Sr2ScRuO6 (C2/m) / r2SCAN shifted to the HSE06 gap / calculated E_onset − E_g 0.81 eV / direct absorption onset at α = 10 μm⁻¹ 2.97 eV / α_direct at λ = 589 nm 0.00 per μm / ideal solar cell efficiency for a 0.5 μm thick absorber with direct absorption only 6.2 %
K4ZnAs2 (R-3m) / r2SCAN+rVV10 shifted to the HSE06 gap / calculated E_onset − E_g 0.73 eV / direct absorption onset at α = 10 μm⁻¹ 2.72 eV / α_direct at λ = 589 nm 0.51 per μm / ideal solar cell efficiency for a 0.5 μm thick absorber with direct absorption only 14.7 %
Bi2PaMoO8 (Cmmm) / r2SCAN shifted to the HSE06 gap / calculated E_onset − E_g 0.44 eV / direct absorption onset at α = 10 μm⁻¹ 2.42 eV / α_direct at λ = 589 nm 0.19 per μm / ideal solar cell efficiency for a 0.5 μm thick absorber with direct absorption only 14.0 %
Cu2HgGeSeS3 (Cm) / r2SCAN shifted to the HSE06 gap / calculated E_onset − E_g 0.01 eV / direct absorption onset at α = 10 μm⁻¹ 1.98 eV / α_direct at λ = 589 nm 12 per μm / ideal solar cell efficiency for a 0.5 μm thick absorber with direct absorption only 30.3 %
PbFeO4 (P2/c) / r2SCAN+U shifted to the HSE06 gap / calculated E_onset − E_g 0.17 eV / direct absorption onset at α = 10 μm⁻¹ 1.97 eV / α_direct at λ = 589 nm 17 per μm / ideal solar cell efficiency for a 0.5 μm thick absorber with direct absorption only 29.1 %
Ca2NAt (R-3m) / r2SCAN shifted to the HSE06 gap+SOC / calculated E_onset − E_g 1.07 eV / direct absorption onset at α = 10 μm⁻¹ 3.31 eV / α_direct at λ = 589 nm 0.66 per μm / ideal solar cell efficiency for a 0.5 μm thick absorber with direct absorption only 14.6 %
Fr2PuO5 (P4/mmm) / r2SCAN+rVV10 shifted to the HSE06 gap / calculated E_onset − E_g 0.09 eV / direct absorption onset at α = 10 μm⁻¹ 3.37 eV / α_direct at λ = 589 nm 0.00 per μm / ideal solar cell efficiency for a 0.5 μm thick absorber with direct absorption only 9.1 %
Cs2HgTe2 (I4/mmm) / r2SCAN+rVV10 shifted to the HSE06 gap / calculated E_onset − E_g 0.58 eV / direct absorption onset at α = 10 μm⁻¹ 3.27 eV / α_direct at λ = 589 nm 0.00 per μm / ideal solar cell efficiency for a 0.5 μm thick absorber with direct absorption only 4.9 %